First-principles data

According to HSE03, the (110) surface of Hf5Zn (space group P4/mmm) (6.7 Å film) has a N(E) within ~0.2 eV of E$_{F}$ of 1.208 states/eV per atom.
According to PBEsol, a (0 1 0)-oriented surface of Pd$_{6}$Cu$_{5}$Ge (space group No. 65) (film thickness 18.9 Å) (remark: doubtful) has a N(E) within ~0.2 eV of E$_{F}$ of 0.330 states/eV per atom.
At the HISS level, a (1 1 0)-oriented surface of Ba$_{3}$MgAg$_{2}$ (space group No. 123) (film thickness 11.4 Å) shows a N(E) within ~0.2 eV of E$_{F}$ of 0.960 states/eV per atom.
At the HISS level, the (10-10) surface of Ag5Se (space group P-62m) (13.1 Å film) (remark: doubtful) shows a N(E) within ~0.2 eV of E$_{F}$ of 0.244 states/eV per atom.